According to rev-vdW-DF2, the band of the O-H stretch of weakly hydrogen-bonded OH bonded to Si (the higher in wavenumber of 2 such; 2 modes per cell) at the reacting site after the step O-H* + HfCp2Me2 → O-Hf(C5H5)2Me* + CH4 on low-cristobalite SiO2(101) (single-silanol coverage: 4.9 nm⁻²) (supercell cross-section 1.6 nm²) (remark: such values missed their lab check in r2SCAN+rVV10; the product may have lower forms) has an intensity-weighted band centre (harmonic) of 3577 cm⁻¹.